- NaAg3Th2O6 [C2/m, monoclinic], (001) face: DFT-r2SCAN surface energy 0.77 J/m2
- vanadium ditelluride [C2/m, monoclinic], (001) face: r2SCAN+rVV10 surface energy 0.20 J/m2
- marcasite sodium superoxide, (101) face: DFT-r2SCAN surface energy 0.22 J/m2
- K2Sn2W3O12 [I2_13, cubic], (100) face: DFT-r2SCAN (remark: perhaps lowered by a distortion) surface energy 0.97 J/m2